First-principles data

the aqueous [WO(C4H4O6)(OH)(H2O)] complex (distorted square pyramidal, doublet, ligand bound by 1 alcohol O and 1 carboxyl O, protonated at alcohol O and carboxyl O; ligand, in any protonation state: L-tartrate) was studied in ωB97M-V/SMD//B3LYP-D4 with no outer waters, where its W partial atomic charge (IAO) equals 1.95 e, its net IAO charge of the L-tartrate ligand equals -1.08 e, its q_IAO(O_oxo) equals -0.68 e, its net charge of the inner-sphere water molecule in the intrinsic atomic orbital basis equals 0.25 e, its net IAO charge on coordinated hydroxide equals -0.44 e and its IAO partial charge of the most positively charged hydrogen atom equals 0.461 e.

Within ωB97M-V/SMD//B3LYP-D4 with no outer waters, [WO2F4]³⁻(aq) (distorted octahedral, doublet) is found to have a W partial atomic charge (IAO) of 1.93 e, a mean IAO ligand charge ⟨q(F)⟩ of -0.72 e, a mean IAO charge per oxido ligand of -1.02 e and a spin population at the W center of 0.85.